1. aqueous AlF2(H2O)-NHAl(OH)2(H2O) + H3PO4 reaction (Al–N cleavage, AlN cluster model), 3 further explicit waters, etchant at 1 mol/L, a path on which the metal first binds the new group: PBE0-D3(BJ)/SMD//B3LYP-D4 (remark: this method missed its lab check; no saddle was found, so a constrained structure stands in for it; includes the metal's uptake of water; the metal may hold too few waters; forms with a further bridge, which can be much lower, were left out) G(TS2) − G(separated reactants) for the Al–N bond-breaking step at 25 °C 9.0 kJ mol⁻¹
2. rupture of the B-O bond in the BSG cluster model BF2-OSi(OH)3 by HF with HCl (aq), 3 further explicit waters, etchant at 1 mol/L, its parts already together, associative path: ωB97M-V/C-PCM//B3LYP-D4 (remark: this method missed its lab check; in ωB97M-V/SMD it lies below a neighboring minimum, so is no barrier from that side) ΔG(separated reactants → TS2) at 25 °C (H transfer) -22.8 kJ mol⁻¹
3. aqueous cleavage of the Si-O bond of Si(OH)3-OCH3 (a cluster model of deposited SiO2) by water (helped by H3PO4), 3 further explicit waters, etchant at 1 mol/L, associative path: r2SCAN-D4/SMD//B3LYP-D4 (remark: this method missed its lab check; in ωB97M-V/SMD it lies below a neighboring minimum, so is no barrier from that side) ΔG_TS2 (Si-O breaking + H transfer, T = 25 °C, relative to the free reactants) 54.6 kJ mol⁻¹
4. aqueous cleavage of the Zn-O bond of Zn(OH)(H2O)2-OSn(OH)3 (a cluster model of an oxide of In, Ga, Zn or Sn, such as IGZO or ITO) by H2O2 (keeping its O-O bond), 3 further explicit waters, etchant at 1 mol/L, a path on which the metal first binds the new group: ωB97M-V/SMD//B3LYP-D4 (remark: this method missed its lab check; in ωB97M-V/SMD it lies below a neighboring minimum, so is no barrier from that side; includes the metal's uptake of water; the metal may hold too few waters; forms with a further bridge, which can be much lower, were left out) ΔG(separated reactants → TS2) at 25 °C (H transfer) -96.9 kJ mol⁻¹
5. B-O bond cleavage in BF2-OSi(OH)3 (a borosilicate glass cluster model) by F⁻ in aqueous solution, 3 further explicit waters, etchant at 1 mol/L, associative path: r2SCAN-D4/SMD//B3LYP-D4 (remark: this method missed its lab check; the vibrations don't confirm a saddle) Gibbs energy of the second transition state relative to the separated reactants (B-F forms, B-O breaks and H transfer, 25 °C) 11.7 kJ/mol
6. Al-N cleavage by aqueous acetic acid in an Al(OH)2(H2O)-NHAl(OH)2(H2O) cluster representing AlN, 3 further explicit waters, etchant at 1 mol/L, a path on which the metal first binds the new group: r2SCAN-D4/SMD//B3LYP-D4 (remark: this method missed its lab check; no saddle was found, so a constrained structure stands in for it; includes the metal's uptake of water; the metal may hold too few waters; forms with a further bridge, which can be much lower, were left out) G(TS2) − G(separated reactants) for the Al–N bond-breaking step at 25 °C 14.3 kJ mol⁻¹
7. cleavage of the Si–Ge bond by aqueous HF2⁻ in the SiH2(GeH3)-GeH3 cluster model of SiGe, 4 further explicit waters, etchant at 1 mol/L, associative path: r2SCAN-D4/SMD//B3LYP-D4 (remark: this method missed its lab check; no saddle was found, so a constrained structure stands in for it; in ωB97M-V/SMD it lies below a neighboring minimum, so is no barrier from that side) G(TS2) − G(separated reactants) for the Si–Ge bond-breaking step at 25 °C 77.5 kJ mol⁻¹
8. Si-Si bond-cleavage reaction of SiH2(NH2)-SiH3 with HF in aqueous medium (Si-rich silicon nitride cluster model), 3 further explicit waters, etchant at 1 mol/L, associative path: ωB97M-V/SMD//B3LYP-D4 (remark: this method missed its lab check; in ωB97M-V/SMD it lies below a neighboring minimum, so is no barrier from that side; a structure keeps a stray imaginary mode) Gibbs free energy change ΔG on going from the separated reactants to the second TS (Si–O bond formation) at 25 °C -0.2 kJ mol⁻¹
9. Si(NHSiH3)F2-NHSiH3 + 2 HF reaction in water (Si–N cleavage, silicon nitride cluster model), 3 further explicit waters, etchant at 1 mol/L, its parts already together, associative path: PBE0-D3(BJ)/SMD//B3LYP-D4 (remark: this method missed its lab check; in ωB97M-V/SMD it lies below a neighboring minimum, so is no barrier from that side) ΔG(separated reactants → TS2) at 25 °C (H transfer) 14.9 kJ mol⁻¹, ΔG(TS3, H transfer) vs. separated reactants at 25 °C 12.6 kJ mol⁻¹, G_rel (TS4, Si-O formation, 25 °C, zero at separated reactants) 26.4 kJ mol⁻¹
10. the aqueous cleavage of the Zr-O bond of ZrF3-OSi(OH)3 (a cluster model of a silicate of Zr) by HCl, 3 further explicit waters, etchant at 1 mol/L, its parts already together, a path on which the metal first binds the new group: ωB97M-V/SMD//B3LYP-D4 (remark: this method missed its lab check; in ωB97M-V/SMD it lies below a neighboring minimum, so is no barrier from that side; includes the metal's uptake of water; the metal may hold too few waters; forms with a further bridge, which can be much lower, were left out) ΔG(separated reactants → TS2) at 25 °C (H transfer) -66.0 kJ mol⁻¹
11. Si-Si scission by OH⁻(aq) (Si model cluster: Si(SiH3)(OH)2-SiH3), 4 further explicit waters, etchant at 1 mol/L, associative path: r2SCAN-D4/SMD//B3LYP-D4 (remark: this method missed its lab check; in ωB97M-V/SMD it lies below a neighboring minimum, so is no barrier from that side) ΔG_TS2 (Si-Si breaking, T = 25 °C, relative to the free reactants) 14.4 kJ mol⁻¹
12. Si-O bond scission in Si(OSiH3)(CH3)2-OSiH3 (low-k OSG cluster model) by aqueous HF in the presence of HCl, 3 further explicit waters, etchant at 1 mol/L, its parts already together, associative path: PBE0-D3(BJ)/SMD//B3LYP-D4 (remark: this method missed its lab check; in ωB97M-V/SMD it lies below a neighboring minimum, so is no barrier from that side) G(TS2) − G(separated reactants) for the Si–O bond-breaking step at 25 °C 77.9 kJ mol⁻¹